{"formula": "O7WY3", "sg": "C2221, no. 20", "xc": "r2SCAN+U and HSE06", "largest longitudinal e [C/m²]": 0.02, "largest longitudinal d [pC/N]": 0.1, "largest shear d [pC/N]": 0.8, "size of hydrostatic d [pC/N]": 0.0, "largest longitudinal g [mV m/N]": 0.2, "largest thickness coupling k2 [%]": 0.0}
{"formula": "As3Ga4P", "sg": "P-43m, no. 215", "xc": "r2SCAN", "largest longitudinal e [C/m²]": 0.25, "largest longitudinal d [pC/N]": 2.0, "largest shear d [pC/N]": 3.5, "size of hydrostatic d [pC/N]": 0.0, "largest longitudinal g [mV m/N]": 17.4, "largest thickness coupling k2 [%]": 0.3}
{"formula": "AgSScSe", "sg": "R3m, no. 160", "xc": "r2SCAN", "largest longitudinal e [C/m²]": 0.40, "largest longitudinal d [pC/N]": 15.7, "largest shear d [pC/N]": 32.0, "size of hydrostatic d [pC/N]": 0.2, "largest longitudinal g [mV m/N]": 96.3, "largest thickness coupling k2 [%]": 1.1}
{"formula": "FSe", "sg": "P1, no. 1", "xc": "r2SCAN+rVV10 and r2SCAN", "largest longitudinal e [C/m²]": 0.57, "size of hydrostatic d [pC/N]": 33.5, "largest longitudinal g [mV m/N]": 825, "largest thickness coupling k2 [%]": 30.1, "largest shear thickness coupling k2 [%]": 17.5}
{"formula": "Nb3O24P6Sb", "sg": "R3, no. 146", "xc": "r2SCAN", "largest longitudinal e [C/m²]": 0.53, "largest longitudinal d [pC/N]": 9.0, "largest shear d [pC/N]": 18.3, "size of hydrostatic d [pC/N]": 1.7, "largest longitudinal g [mV m/N]": 67.4, "largest thickness coupling k2 [%]": 1.9}
{"formula": "Al2GaSb3", "sg": "Cc, no. 9", "xc": "r2SCAN+rVV10 and r2SCAN", "largest longitudinal e [C/m²]": 0.15, "largest longitudinal d [pC/N]": 1.7, "largest shear d [pC/N]": 3.0, "size of hydrostatic d [pC/N]": 0.0, "largest longitudinal g [mV m/N]": 15.4, "largest thickness coupling k2 [%]": 0.2}
{"formula": "irarsite (AsIrS)", "sg": "P213, no. 198", "xc": "r2SCAN", "largest longitudinal e [C/m²]": 0.09, "largest longitudinal d [pC/N]": 0.4, "largest shear d [pC/N]": 0.8, "size of hydrostatic d [pC/N]": 0.0, "largest longitudinal g [mV m/N]": 3.0, "largest thickness coupling k2 [%]": 0.0}
{"formula": "AlSb", "sg": "F-43m, no. 216", "xc": "r2SCAN+rVV10 and r2SCAN", "largest longitudinal e [C/m²]": 0.10, "largest longitudinal d [pC/N]": 1.2, "largest shear d [pC/N]": 2.2, "size of hydrostatic d [pC/N]": 0.0, "largest longitudinal g [mV m/N]": 12.3, "largest thickness coupling k2 [%]": 0.1}
{"formula": "InS3Sc", "sg": "Cmc21, no. 36", "xc": "r2SCAN+rVV10 and r2SCAN", "largest longitudinal e [C/m²]": 0.29, "largest longitudinal d [pC/N]": 6.0, "largest shear d [pC/N]": 14.1, "size of hydrostatic d [pC/N]": 3.3, "largest longitudinal g [mV m/N]": 70.0, "largest thickness coupling k2 [%]": 0.7}
{"formula": "PN2H", "sg": "P212121", "xc": "r2SCAN", "largest longitudinal e [C/m²]": 0.17, "largest longitudinal d [pC/N]": 1.0, "largest shear d [pC/N]": 5.3, "size of hydrostatic d [pC/N]": 0.0, "largest longitudinal g [mV m/N]": 17.4, "largest thickness coupling k2 [%]": 0.4}
{"formula": "AlCa3Na3Sb4", "sg": "P63mc, no. 186", "xc": "r2SCAN+rVV10 and r2SCAN", "largest longitudinal e [C/m²]": 0.59, "largest longitudinal d [pC/N]": 14.7, "largest shear d [pC/N]": 16.4, "size of hydrostatic d [pC/N]": 2.2, "largest longitudinal g [mV m/N]": 95.1, "largest thickness coupling k2 [%]": 4.1}
{"formula": "Ca4GeS5", "sg": "I4, no. 79", "xc": "r2SCAN", "largest longitudinal e [C/m²]": 0.96, "largest longitudinal d [pC/N]": 16.6, "largest shear d [pC/N]": 41.6, "size of hydrostatic d [pC/N]": 3.1, "largest longitudinal g [mV m/N]": 47.2, "largest thickness coupling k2 [%]": 2.8}